| Crystal | System | Functional | sum of C atomic spin populations [electrons] | sum of Ni atomic spin populations [electrons] | sum of Si atomic spin populations [electrons] |
|---|---|---|---|---|---|
| 4H-SiC | point defect Ni_i, 4H host, spin-1 center in the +2 charge state, close to C_3v symmetry | r2SCAN on HSE06 geometries | 0.62 | 1.16 | 0.22 |